First-principles data

amorphous Ga-Zn oxide (Ga:Zn = 2:1), Ga atom (bonded to 4 O at 1.80 to 1.90 Å) (the higher in coupling of 2 such), defect-free, quenched sample 6; LAK on r2SCAN geometries (remark: such values missed their lab check; a learned potential made the glass); ⁷¹Ga QCC (C_Q) 24.1 MHz
Ga2O3 (amorphous), Ga atom (with a share of the trapped electrons; neighbours O at 1.90, 1.96 and 1.97 Å; nearest metal Ga at 2.73 Å; 1.25 Å from the defect) at an O vacancy (charge 0; the missing O was bonded to 4 Ga; nearest metals Ga at 1.2 Å, Ga at 1.7 Å, Ga at 2.2 Å, Ga at 2.5 Å and Ga at 3.5 Å); LAK on r2SCAN geometries (remark: such values missed their lab check; a learned potential made the glass); ⁷¹Ga QCC (C_Q) -18.1 MHz; electric-field-gradient (EFG) asymmetry η 0.68
a-Ga-Zn-O (cation ratio Ga:Zn = 5:1), Ga atom (bonded to 4 O; 2.88 Å from the defect) at an O vacancy with one H 2.4 Å away (charge -1; as H on metal; the missing O was bonded to 2 Ga and 1 Zn; the metals nearest to the vacant site are Ga at 1.5 Å, Zn at 1.7 Å, Ga at 2.1 Å, Ga at 2.6 Å and Ga at 2.9 Å); HSE06 on r2SCAN geometries (remark: such values missed their lab check; a learned potential made the glass; metals trap two of the electrons); ⁷¹Ga QCC (C_Q) 13.7 MHz
a-In-Ga-O (cation ratio In:Ga = 1:5), Ga atom (bonded to 4 O; 2.66 Å from the defect) at an O vacancy holding two H (charge +2; as one H on metal and a hydroxyl; the missing O was bonded to 1 In and 2 Ga; nearest metals Ga at 1.8 Å, Ga at 1.9 Å, In at 2.3 Å, Ga at 3.1 Å and Ga at 3.3 Å); LAK on r2SCAN geometries (remark: such values missed their lab check; a learned potential made the glass; the sign means little, as η is near 1); ⁷¹Ga QCC (C_Q) 12.3 MHz
a-Ga-Zn-O (cation ratio Ga:Zn = 1:1), Ga atom (bonded to 4 O at 1.79 to 1.87 Å), non-defective cell, melt-quench realization 8; LAK on r2SCAN geometries (remark: such values missed their lab check; a learned potential made the glass); ⁷¹Ga QCC (C_Q) 14.5 MHz